crystal, symmetry, system, theory, nearest-neighbor Re-S distance (charge state +3) [angstrom], "Δr(Re) from the lattice site, q = +3 [angstrom]", nearest-neighbor Re-S distance (charge state +2) [angstrom], "Δr(Re) from the lattice site, q = +2 [angstrom]", nearest-neighbor Re-S distance (charge state 0) [angstrom], "Δr(Re) from the lattice site, q = 0 [angstrom]"
wurtzite CdS, P63mc, Re on Cd's site, HSE06 hybrid DFT, 2.23, 0.02, 2.25, 0.03, 2.46, 0.04